DFT results

compound  system  method  remark  result
antipolar orthorhombic (Pbca) ZrO2 with Ba on 3.12% of the cation sites and Ta on 6.25% of the cation sites  stress-free, one quasi-random Zr29Ta2BaO64 cell  r²SCAN+rVV10  -  effective coordination number of Ta 6.7; mean bond distance of Ta to its bonded neighbours 2.050 Å; effective coordination number of Zr 6.8; mean bond distance of Zr to its bonded neighbours 2.150 Å; effective coordination number of Ba 7.1; mean bond distance of Ba to its bonded neighbours 2.504 Å
tetragonal (P42/nmc) Hf0.5Zr0.5O2 with La on 6.25% of the cation sites and Ta on 6.25% of the cation sites  clamped to the polar phase's (001) plane at +2% biaxial strain, in its own lowest orientation, one quasi-random Hf14Zr14La2Ta2O64 cell  r²SCAN+rVV10  the tetragonal cell is distorted, and is tetragonal only on average  effective coordination number of Ta 5.6; mean bond distance of Ta to its bonded neighbours 1.988 Å; effective coordination number of O 3.1; mean bond distance of O to its bonded neighbours 2.122 Å